According to r2SCAN+rVV10 on rescaled rev-vdW-DF2 geometries, Al substituting for one Rh atom at a depth of 4.3 Å in Rh(111) (remark: the same calculation in rev-vdW-DF2 missed its lab check on pure metals; the slab may have a lower magnetic state) has a reaction energy ΔE for host + Al(s) → Al-substituted host + Rh(s) of -1.76 eV.

At the DFT-r2SCAN level, an In atom (bonded to 5 O; to 6 O without the defect; 3.49 Å from the defect) at an O vacancy holding one H (charge +1; as H on metal; the missing O was bonded to 1 In and 3 Zn; nearest metals Zn at 1.9 Å, Zn at 2.3 Å, In at 2.6 Å, Zn at 2.9 Å and Ga at 3.2 Å) in a-InGaZnO<sub>4</sub> cooled at a rate of 270 × 10¹² K/s (remark: such values missed their lab check, which had only other elements; a learned potential made the glass; includes a lasting rearrangement of the glass) shows an indium-115 quadrupolar coupling C_Q of 353 MHz and an asymmetry parameter of the nuclear quadrupole interaction of 0.54.

According to transition-state theory on r2SCAN+rVV10, the reaction SiHCl3(g) → SiCl3* + H* (dissociative adsorption) at the two atoms of one dimer (bare Si and bare Si) on otherwise Cl-covered Si(001)-2×1 (2.36 nm² cell) (remark: this method missed its lab check on barriers) has a log10(k/s⁻¹) from the adsorbed state at 800 °C of 9.0 and a log10(k/s⁻¹) from the adsorbed state at 1000 °C of 9.5.

According to LAK on r2SCAN geometries, an In atom (bonded to 6 O; 2.70 Å from the defect) at an O vacancy holding two H (charge +2; as one H on metal and a hydroxyl; the missing O was bonded to 1 In, 1 Ga and 1 Zn; nearest metals Zn at 1.7 Å, Ga at 2.0 Å, In at 2.8 Å, Zn at 3.3 Å and Zn at 3.3 Å) in a-In–Ga–Zn–O with cation ratio In:Ga:Zn = 5:1:6 (remark: such values missed their lab check, which had only other elements; a learned potential made the glass) has an indium-115 quadrupolar coupling C_Q of -149 MHz.

At the scalar-relativistic r2SCAN level, a pair of neutral Ti and Rb atoms in vacuum (lowest electronic state found, relative to the separate atoms) (remark: not checked against measurements; r2SCAN's free Ti atom has a configuration that isn't the lowest in CCSD(T)) shows a pair interaction energy at an interatomic distance of 1 Å of 131.6 eV, a pair interaction energy at an interatomic distance of 1.1 Å of 87.84 eV, a pair interaction energy at an interatomic distance of 1.2 Å of 59.57 eV, a pair interaction energy at an interatomic distance of 1.3 Å of 40.55 eV, a pair interaction energy at an interatomic distance of 1.4 Å of 27.66 eV and a pair interaction energy at an interatomic distance of 1.5 Å of 18.88 eV.

According to CCSD(T)//ωB97X-D3(BJ), the formation of the MgCl⁺/SiH<sub>3</sub>⁻ ion pair in electron collisions with free Mg(SiH<sub>3</sub>)Cl molecules (remark: not checked against measurements) has a thermodynamic threshold (T = 0 K) of 8.88 eV.

According to r2SCAN with a full core hole, an O atom (neighbours Ga at 1.83 Å (which has 4 O), Ga at 1.93 Å (4 O), Ga at 2.02 Å (5 O); 2.38 Å from the defect) at an O vacancy (charge 0; the missing O was bonded to 4 Ga; nearest metals Ga at 1.4 Å, Ga at 2.0 Å, Ga at 2.1 Å, Ga at 2.2 Å and Ga at 3.4 Å) in amorphous-phase Ga<sub>2</sub>O<sub>3</sub> (1 eV broadening, energy scale calibrated to ZnO's measured peak) (remark: not checked against measurements; a learned potential made the glass) has an O K-edge XAS peak cross-section (1st of 2 peaks) of 1.22 Mb and a maximum cross-section σ<sub>max</sub> of O K-edge absorption peak 2 of 2 of 0.78 Mb.

At the r2SCAN+rVV10 level, tetragonal (P42/nmc) ZrO2 with Er on 18.8% of the cation sites and compensating vacancies on 4.69% of the O sites (stress-free, one quasi-random Zr26Er6O61 cell) (remark: nearer to cubic than to tetragonal) shows a ⟨Z*⟩ of Er of 3.96 e, a ⟨Z*⟩ of Zr of 5.36 e and a ⟨Z*⟩ of O of -2.67 e.

According to ωB97M-V/C-PCM//B3LYP-D4, the aqueous reaction HF + SiF(GeH3)3 → SiF2(GeH3)2 + GeH4 (undissociated molecules at 1 mol/L in pure water, no explicit solvent) (remark: checked against only a few measurements) has a G(products) − G(reactants) at 25 °C of -117.3 kJ/mol.

According to DFT-HSE06, an O vacancy with added H near the interface of amorphous HfO2 on amorphous In3GaZn2O8 (0.5 Å into the amorphous In3GaZn2O8 from interface 1) (remark: one site in one model; the passivant doesn't stay bonded at the defect) has a net spin moment, q = +1 of 0.00 μ_B, a shortest bond length of the H atom, to O, charge state +1 of 0.975 angstrom and an IAO partial charge on H (charge state +1) of 0.36 e.

At the optB88-vdW//rev-vdW-DF2 level, AlHI(a) → AlH(a) + I(a) on CoAl(110)-Al/Co (remark: this method puts whole depositions too far uphill) shows a reaction energy relative to isolated adsorbed species, without coadsorbate interactions of -0.05 eV.

According to rev-vdW-DF2, the reaction CHNH* → CH* + NH* on Al-terminated θ-CuAl2(001) has a transition-state C–N bond length for the bond being broken of 2.12 angstrom, a modulus of the imaginary harmonic frequency of the transition structure on a rigid slab of 420 cm^-1, a Bader charge on the adsorbate in the transition state (net) of -2.73 e and a zero-point energy correction to the forward activation energy of -0.08 eV.

At the ωB97M-V//ωB97X-D3(BJ) level, the electron-impact fragmentation of MnO<sub>2</sub> gas into the cation MnO⁺ and the atomic anion O⁻ (remark: not checked against measurements; unsure, as CCSD(T) disagrees; spin-contaminated) shows a thermodynamic threshold (T = 0 K) of 10.88 eV.

At the DFT (LDA) level, Sb-doped antipolar orthorhombic Pbca ZrO<sub>2</sub> with 18.8% Sb on the cation sites and 4.69% charge-compensating O vacancies on the O sites (stress-free, one quasi-random Zr26Sb6O61 cell) (remark: not checked against measurements; a more distorted form of the stress-free antipolar phase is lower) shows a shortest axis of the pseudocubic unit cell of 5.035 angstrom, a b<sub>pc</sub> (a<sub>pc</sub> ≤ b<sub>pc</sub> ≤ c<sub>pc</sub>) of 5.082 angstrom and a longest edge of the pseudocubic cell of 5.239 angstrom.

According to B2GP-PLYP-D3(BJ)//ωB97X-D3(BJ), the gas-phase dissociative electron attachment e⁻ + CF3COMe → CF3CO⁻ + CH3 (parent molecule: 1,1,1-trifluoroacetone) (remark: not checked against measurements) has a thermodynamic threshold (T = 0 K) of 2.25 eV.

At the DFT-HSE06 level, a regular O atom near the interface of amorphous HfO2 on amorphous In2O3 (0.0 Å into the amorphous HfO2 from interface 1, total charge +1, reaction: O-H → H on another O, sought towards the channel's middle) (remark: one path at one site in one model; not checked against measurements) shows a forward reaction barrier of 0.15 eV, a reverse barrier of 0.81 eV and a reaction energy of -0.66 eV.

At the r2SCAN+rVV10 level, tetragonal (P42/nmc) Hf0.5Zr0.5O2 with Sr on 3.12% of the cation sites and compensating vacancies on 1.56% of the O sites (clamped to the polar phase's (001) plane at -1% biaxial strain, in its own lowest orientation, one quasi-random Zr16Hf15SrO63 cell) shows an average QTAIM atomic charge of Sr of 1.59 e, an average QTAIM atomic charge of Hf of 2.73 e, an average QTAIM atomic charge of Zr of 2.70 e and an average QTAIM atomic charge of O of -1.36 e.

According to PBEsol (partly with r2SCAN force constants) + T-matrix and Boltzmann transport, Be<sub>Si</sub> in 4H-silicon carbide (P6<sub>3</sub>mc) (4H polytype, hexagonal (h) Si site, charge -2, no free-carrier scattering, 1e20 defects/cm³, averaged over directions) (remark: the same calculation in r2SCAN missed its lab check on dopants that give free carriers; the change in the bonds probably reaches beyond the atoms calculated) has a lattice thermal conductivity at room temperature with defect scattering from the mass difference only of 359 W/mK.

At the ωB97M-V/SMD//B3LYP-D4 level, the reaction of the silicon oxynitride model cluster SiF<sub>3</sub>-OSi(NH<sub>2</sub>)<sub>3</sub> with aqueous F⁻ to break the Si–O bond (3 further explicit waters, etchant at 1 mol/L, associative path) (remark: this method missed its lab check) shows an E<sub>elec</sub> rel. to isolated reactants (TS4, Si-O breaking) of -64.4 kJ/mol and an electronic energy of the exit-channel complex relative to the separated-reactant asymptote of -105.7 kJ/mol.

According to r2SCAN+rVV10, Re on Mg(0001) in pseudomorphic registry (remark: this method missed its lab check on wetting) has a ΔE<sub>f</sub> (ML 1) per atom vs. unstrained bulk metal, negative for wetting of 3.35 eV, an energy cost per atom of growing monolayer 2 from strain-free bulk metal of -0.37 eV, an energy cost per atom of growing monolayer 3 from strain-free bulk metal of 1.01 eV, an excess surface energy of the monolayer-covered substrate over the bare substrate, bulk-metal reference of 6.14 J/m^2, an E<sub>b</sub> per atom at 1 ML vs. free atoms (positive = bound) of 4.61 eV and a ΔE<sub>bury</sub> per atom (first ML beneath one substrate layer) of -1.37 eV.

According to RPBE//rev-vdW-DF2, the reaction Mo(CH3)Cp2Cl* → MoCp2Cl* + CH3* on Mo(110) (remark: the barrier may be far too high, as the path may not begin at the reactant's lowest pose; no saddle was found on the path) has an energy of the highest point on the proposed path relative to the adsorbed reactant of 0.38 eV.

At the DFT-r2SCAN level, an O atom (bonded to 3 In and 1 Zn; 3.80 Å from the defect) at interstitial H (charge -1; as H on metal; nearest metals Zn at 1.7 Å, In at 2.0 Å, Ga at 2.7 Å, In at 3.2 Å and In at 3.3 Å) in a-In–Ga–Zn–O with cation ratio In:Ga:Zn = 2:1:1 (remark: not checked against measurements; a learned potential made the glass; usually not the lowest form at this charge; without the cell's charged background, about 0.2 eV higher per unit of positive charge; with the core hole its sign may differ) shows an O 1s binding energy shift in the initial-state approximation, relative to the O mean in the pristine film of 0.02 eV and an initial-state ΔBE(O 1s) vs. the same atom without the defect of 0.02 eV.

According to transition-state theory on r2SCAN+rVV10, the reaction BuNH2 → C4H10N* + H* (by C-H scission; BuNH2 = butylamine) on pristine Cu(111) (0.88 nm² cell, gas at 10 Pa) (remark: this method missed its lab check on sticking probabilities; the product is barely a minimum) has a log10(k<sub>rev</sub>/s⁻¹) at 250 °C of 12.5.

According to DFT-PBEsol, polar orthorhombic (space group No. 29) ZrO<sub>2</sub> with Al on 6.25% of cation sites, compensating V_O on 1.56% and uncompensated V_O on 3.12% of O sites (stress-free, one quasi-random Zr30Al2O61 cell) (remark: not checked against measurements) has a VRH bulk modulus of 199 GPa and a Hill-averaged shear modulus of 86 GPa.

At the DFT-HSE06 level, Ge<sub>In</sub> in zincblende indium(III) arsenide (F-43m) (charge +1) shows a separation between the germanium atom and each of its 4 nearest arsenic atoms of 2.49 angstrom and a Ge–As bond-stretching force constant (4 nearest As neighbours) of 5.2 eV/Å².

According to r2SCAN+rVV10, Si-doped orthorhombic Pbcn Hf<sub>0.5</sub>Zr<sub>0.5</sub>O<sub>2</sub> with 3.12% of cation sites doped (stress-free, one quasi-random Zr16Hf15SiO64 cell) has a V/N<sub>cation</sub> of 35.99 Å³.

According to HISS, interstitial H in amorphous In-Ga-Zn-O with an In:Ga:Zn atomic ratio of 2:1:2 (161-atom sample no. 1, Fermi level at the conduction band minimum, against ½H2) (remark: a learned potential made the glass; not checked against measurements) has a defect formation energy at the lowest-energy site, q = +1 of -0.69 eV and an energy of formation at the most favourable site (charge -1, only the hydride included at -1) of 0.77 eV.

According to HSE06 on r2SCAN geometries, an In atom (neighbours O at 2.04, 2.12, 2.23 and 2.28 Å; H at 1.86 Å; nearest metal Zn at 3.09 Å; 1.86 Å from the defect) at an O vacancy holding two H (charge 0; as two H on metals; the missing O was bonded to 3 In and 1 Zn; nearest metals In at 1.9 Å, In at 2.5 Å, In at 2.5 Å, Zn at 2.6 Å and In at 3.6 Å) in amorphous In-Ga-Zn oxide (In:Ga:Zn = 5:1:3) (remark: such values missed their lab check, which had only other elements; a learned potential made the glass) has an indium-115 quadrupolar coupling C_Q of -266 MHz and an asymmetry parameter of the nuclear quadrupole interaction of 0.30.

At the PBE0-D3(BJ)//ωB97X-D3(BJ) level, dissociative attachment (e + Bi(OH) → OH⁻ + Bi, gas phase) (remark: not checked against measurements) shows a thermodynamic threshold (T = 0 K) of 1.12 eV.

According to r2SCAN ΔSCF on HSE06 geometries, an O atom (bonded to 3 Hf at 2.00 to 2.08 Å; 1.0 Å into the amorphous HfO2 from the SiO2/HfO2 interface nearest the channel's lower face) in a stack of HfO<sub>2</sub>/SiO<sub>2</sub> (Al-doped) on Si(001) (remark: atoms' shifts narrowly missed their lab check; one small model of the interface; includes this model's interface dipole) has an O 1s core-level shift (CLS) from the average BE inside the amorphous SiO<sub>2</sub> covering the channel's upper face of -1.10 eV.

According to r2SCAN+rVV10, a free-standing (001) film of 4 cation layers cut from anatase (I41/amd) TiO2 (bare) (remark: not checked against measurements) has an interlayer spacing between cation layers 1 and 2 (numbered from the surface, averaged over both faces) of 2.315 angstrom and an interlayer spacing between cation layers 2 and 3 (numbered from the surface, averaged over both faces) of 2.405 angstrom.

At the DD-PBE0 level, an H at an O vacancy site in amorphous Ga Zn oxide with Ga and Zn in the atomic ratio 1:2 (mean over sites) (remark: a learned potential made the glass; not checked against measurements; some of its traps are shallow in r2SCAN, and may ionise in a larger cell) shows a (+/−) level's depth below the conduction band minimum of 0.11 eV and an energy of the conduction band minimum relative to the (+1/-1) transition level, after any downhill hop at each charge of 0.04 eV.